Calculated properties

DFT-r2SCAN gives an O atom (bonded to 1 In and 2 Ga; 2.85 Å from the defect) at an O vacancy (charge 0; the missing O was bonded to 3 In and 1 Ga; nearest metals In at 2.0 Å, In at 2.1 Å, In at 2.1 Å, Ga at 2.3 Å and Ga at 4.0 Å) in amorphous indium-gallium oxide (2:1 In:Ga) (remark: not checked against measurements; a learned potential made the glass; it may ionize in a larger cell; with the core hole its sign may differ) an initial-state contribution to the O 1s binding energy shift from the average over O atoms in the defect-free film of -0.06 eV and an initial-state contribution to the O 1s binding energy shift, referenced to the same atom with no defect present of 0.27 eV.